HISS predicts that C in an interstitial position (Cᵢ) in α-aluminium oxide (total magnetic moment 1 μB for q = +3 and 0 μB for q = +2) (remark: the same atoms are lower as another defect; such values missed their lab check) has a full width at half maximum of the emission band at 0 K for electron capture at charge +3 of 0.72 eV.